formula; symmetry; case; functional; result
rhombohedral CuAgSr2; R3m; -; GGA-PBEsol; "density of states within about 0.2 eV of the Fermi level 0.608 states/eV per atom; shear modulus (Hill average) 10.29 GPa; Young's modulus (Hill average) 26.96 GPa; elastic constant C11 53.18 GPa; elastic constant C12 26.18 GPa; elastic constant C13 11.42 GPa"
rhombohedral Co3RuY2; R-3m; at the lattice parameters of Sc2RuCo3; WC; "density of states within about 0.2 eV of the Fermi level 1.123 states/eV per atom; spin polarisation near the Fermi level -23.22 %; largest spin moment on one atom 0.515 μB"
trigonal WAlCN; P3m1; -; HSE; "density of states within about 0.2 eV of the Fermi level 0.192 states/eV per atom; mean Fermi velocity 5.055 10⁵ m/s"
monoclinic HgIn4SeTe2; P2/m; P = 2 GPa; GGA-PBEsol; density of states within about 0.2 eV of the Fermi level 0.383 states/eV per atom